Computed values

low-cristobalite SiO2(101) (single-silanol coverage: 4.9 nm⁻²), band of the Si-O stretch of OH bonded to Si (mixed with the bend of OH bonded to Si; motion of the slab's own bonds; 3 modes per cell) at the reacting site before the step O-H* + MoOCl4 → O-MoOCl3* + HCl, slab model with a cell area of 1.6 nm² | DFT (PBEsol) (remark: such values missed their lab check in r2SCAN+rVV10) | intensity-weighted mean harmonic frequency: 890 cm^-1
a-InGaZnO4 (cooling rate 3 K/ps), O atom (bonded to 2 Ga and 2 Zn; 3.37 Å from the defect) at interstitial H (charge -1; as a hydroxyl; nearest metals Ga at 2.2 Å, In at 2.5 Å, Zn at 2.6 Å, Ga at 2.7 Å and Ga at 2.8 Å) | LAK on r2SCAN geometries (remark: such values missed their lab check; a learned potential made the glass; it may ionize in a larger cell; metals trap two of the electrons, and in HSE06 such forms are almost never as stable as charge +1; includes a lasting rearrangement of the glass) | ¹⁷O C_Q: 4.20 MHz
clean Ru(0001), trichloro(propyl)silane adsorbed, 1.01 nm² periodic slab model | optB88-vdW//r2SCAN+rVV10 (remark: not checked against measurements) | energy of molecular adsorption, with negative values meaning bound: -0.91 eV
H2O(a) → OH(a) + H(a) on Si-terminated t-MoSi2(112) predosed to a coverage of 14.5 O atoms/nm², periodic surface cell of 1.24 square nanometres | harmonic transition-state theory on optB88-vdW//rev-vdW-DF2 (remark: the same calculation in rev-vdW-DF2 missed its lab check on clean surfaces' barriers; the surface itself rearranges; the layer rearranges into a lower form than its reference; the layer has a lower arrangement that the search missed; the barrier may be too high, as the path starts above the reactants' lowest state; the layer rearranges into a higher form than its reference, and a lower one may exist; may include a further rebuilding of the surface) | log10(k_rev/s⁻¹) at 300 °C, per site at unit coverages: -4.5
C [Fd-3m], Cl on C's site, charge +1, no free-carrier scattering | r2SCAN + T-matrix and Boltzmann transport (remark: this method missed its lab check on dopants that give free carriers) | κL at room temperature with 1 × 10¹⁷ defects/cm³: 2310 W m⁻¹ K⁻¹ | phonon thermal conductivity at room temperature and a defect density of 1 × 10¹⁸ cm⁻³: 2100 W m⁻¹ K⁻¹ | lattice thermal conductivity (LTC) with 1 × 10^19 defects/cm^3 at room temperature: 1310 W m⁻¹ K⁻¹ | κ_latt(300 K) at a defect concentration of 1×10²⁰ cm⁻³: 481 W m⁻¹ K⁻¹
amorphous In-Ga-Zn-O (In:Ga:Zn = 2:1:3), O atom (bonded to 2 In and 2 Zn; 2.81 Å from the defect) at interstitial H (charge -1; as a hydroxyl; nearest metals In at 2.5 Å, Zn at 2.7 Å, In at 2.8 Å, In at 2.8 Å and In at 3.1 Å) | r2SCAN meta-GGA (remark: not checked against measurements; a learned potential made the glass; it may ionize in a larger cell; metals trap two of the electrons, and in HSE06 such forms are almost never as stable as charge +1; includes a lasting rearrangement of the glass; without the cell's charged background, about 0.2 eV higher per unit of positive charge; with the core hole its sign may differ) | initial-state O 1s core-level binding energy shift relative to the O average in the defect-free film: -0.07 eV | O 1s binding energy shift in the initial-state approximation, relative to the same atom without the defect: -0.03 eV
splitting of chemisorbed SiF2I2 into adsorbed SiF2I and an iodine adatom on Si-terminated NiSi2(111) | RPBE//rev-vdW-DF2 (remark: the reactant is unbound in this method, so this means little) | barrier height from the adsorbed reactant to the transition state: 0.48 eV
bixbyite In2O3, Sn dopant on an In site, In position of site symmetry S6, defect charge +1, defect density 1E20/cm³, electron-phonon scattering not included | r2SCAN + T-matrix and Boltzmann transport (remark: this method missed its lab check on dopants that give free carriers; the defect's scattering is probably a little low) | mode-averaged phonon-defect scattering rate at ν = 0.5 THz: 0.0021 ns⁻¹ | mode-averaged phonon-defect scattering rate at ν = 1 THz: 0.031 ns⁻¹ | mode-averaged phonon-defect scattering rate at ν = 1.5 THz: 0.16 ns⁻¹ | mode-averaged phonon-defect scattering rate at ν = 2 THz: 0.51 ns⁻¹ | mode-averaged phonon-defect scattering rate at ν = 3 THz: 5.3 ns⁻¹ | mode-averaged phonon-defect scattering rate at ν = 4 THz: 12 ns⁻¹
diamond cubic Si [Fd-3m], interstitial Zn, charge +1, spin 1/2, about Td symmetry, nucleus: Zn with 10 Si at 2.47 to 2.77 Å, part of the defect and with the most spin | PBEsol on HSE06 geometries (remark: probably depends on the cell's size; the isotropic part lacks core polarization) | isotropic hyperfine coupling constant of ⁶⁷Zn: 603 MHz | ⁶⁷Zn dipolar hyperfine coupling T (A∥ = a_iso + 2T): 0.00 MHz
Ge + Nb system (two neutral atoms in free space), different orbitals for different spins, lowest state found | scalar-relativistic r2SCAN (remark: spin-contaminated, so the true ground state's may differ) | net number of unpaired electrons at 2.2 Å: 3
cyclic adsorbate cyclo[C(O)CCHCHCH] on a Cu(111) slab | rev-vdW-DF2 | shortest O–Cu bond length between adsorbate and surface: 2.07 Å | shortest C–Cu bond length between adsorbate and surface: 1.97 Å | length of the O–C bond in the adsorbed state: 1.34 Å | r_max(C–C), adsorbate-internal bonds: 1.46 Å | length of the C–H bond in the adsorbed state: 1.09 Å
CHCHCHCCHO* → CCHCHCCHO* + H* on Ir(111) | optB88-vdW//rev-vdW-DF2 (remark: the same calculation in rev-vdW-DF2 missed its lab check) | barrier height from the adsorbed reactant to the transition state: 0.61 eV
BeTa2 [#140] | r2SCAN + Boltzmann transport (remark: this method missed its lab check; the mean free path is too short for Boltzmann transport to be reliable) | a-axis electron mean free path at 295 K, ρλ/ρph: 3.85 nm | electron mean free path λ along c at 295 K, from the ρλ product and the phonon-limited resistivity: 4.03 nm | λe along a (current-weighted, T = 295 K): 4.27 nm | c-axis electron mean free path at 295 K (current-weighted average): 4.38 nm
gas-phase dissociative ionization e⁻ + Al(vinyl)Cl → Al(vinyl) + Cl⁺ + 2 e⁻ | PBE0-D3(BJ)//ωB97X-D3(BJ) (remark: not checked against measurements) | thermodynamic energy threshold E_thr at 0 K: 16.67 eV
N + In system (two neutral atoms in free space), lowest state found, E(AB) − E(A) − E(B) | scalar-relativistic ωB97M-V (remark: not checked against measurements) | interatomic potential at 0.45 Å: 965.8 eV | interatomic potential at 0.5 Å: 715.2 eV | interatomic potential at 0.6 Å: 396.5 eV | interatomic potential at 0.7 Å: 227.9 eV | interatomic potential at 0.8 Å: 136.4 eV | interatomic potential at 0.9 Å: 84.00 eV
LaOs2Si2 [#139] | r2SCAN + spin-orbit coupling + Boltzmann transport (remark: the same calculation in r2SCAN missed its lab check) | phonon-limited electrical resistivity along a at 295 K: 30.0 μΩ-cm | ρph along the c axis at 295 K: 13.2 μΩ-cm | direction-averaged phonon-limited resistivity at 295 K: 21.1 μΩ-cm
gas-phase reaction WOCl4 → WOCl3 + Cl | r2SCAN-D4//PBE0-D3(BJ) | DH_298 (bond dissociation enthalpy): 306.3 kJ mol⁻¹
GaLaZn [#194], r2SCAN-optimized geometry | HSE06 hybrid DFT | Fermi velocity averaged over the Fermi surface: 6.05 ×10⁵ m/s
clean Mo(110), reaction BuCHCH2 → C6H11* + H* (by C-H scission; BuCHCH2 = 1-hexene), 1.12 nm² periodic slab model | r2SCAN+rVV10 | C–H separation at the saddle point for the bond that breaks: 1.62 Å | lower bound on ν_imag of the transition state: 956 cm^-1 | zero-point correction to the activation energy measured from the separated reactants: -0.24 eV
oxygen-deficient Y-doped rutile TiO2 (2 Ti-site Y and 1 O vacancy in 8 f.u.), Imm2 symmetry, lowest in energy of the configurations tested, relaxed at zero stress, axes as in ideal rutile (a ≤ b) | DFT-LDA (remark: not checked against measurements) | unit-cell dimension a: 4.704 Å | lattice parameter b: 4.704 Å | length of lattice vector c: 3.105 Å | volume per formula unit: 34.18 Å^3 | maximum lattice angle deviation from 90°: 5.9 deg
amorphous In-Ga-Zn oxide (In:Ga:Zn = 4:1:1), Ga atom (bonded to 4 O; 3.59 Å from the defect) at an O vacancy (charge 0; the missing O was bonded to 3 In and 1 Zn; nearest metals In at 1.9 Å, In at 2.0 Å, In at 2.4 Å, Zn at 2.7 Å and Ga at 3.6 Å) | LAK on r2SCAN geometries (remark: such values missed their lab check; a learned potential made the glass; it may ionize in a larger cell) | ⁷¹Ga quadrupolar coupling constant C_Q: -13.1 MHz
a free-standing (211) film of 5 cation layers cut from antipolar orthorhombic (Pbca) Hf0.5Zr0.5O2, indexed on a 10.0 × 5.2 × 5.1 Å cell, Hf and Zr in alternate planes, with 4 H2O taken up on each face per 90 Å² cell | r2SCAN+rVV10 (remark: this method missed its lab check) | γ_surf (mean of both faces, relative to the crystal and free H2O at 0 K): 0.48 J m-2 | average adsorption energy E_ads per H2O molecule, referenced to the clean slab (negative if favourable): -1.517 eV
clean α-Al2O3(0001) slab, Cl atom (bonded to Si, and to Al of the surface; one of 2 alike) of intact adsorbed SiH2Cl2, at a coverage of 0.73/nm² | r2SCAN on r2SCAN+rVV10 geometries (remark: at best metastable, as a reacted form is lower) | ground-state Bader charge of Cl: -0.77 e | final-state Bader charge of Cl, including the core-hole charge: -0.02 e | Bader electrons gained by the adsorbate upon core-hole creation (overestimates the charge transfer): 0.14 | peak-to-peak variation of the initial-state chlorine 2p3/2 shift among like atoms: 0.06 eV
amorphous In-Ga-Zn oxide (In:Ga:Zn = 3:1:2), O atom (bonded to 2 In and 1 Zn; to 2 In and 2 Zn without the defect; 1.65 Å from the defect) at an O vacancy holding two H (charge +2; as one H on metal and a hydroxyl; the missing O was bonded to 2 In and 1 Ga; nearest metals In at 2.1 Å, In at 2.4 Å, Ga at 2.4 Å, Ga at 3.2 Å and Zn at 3.5 Å) | HSE06 on r2SCAN geometries (remark: such values missed their lab check; a learned potential made the glass; the sign means little, as η is near 1) | ¹⁷O C_Q: 4.33 MHz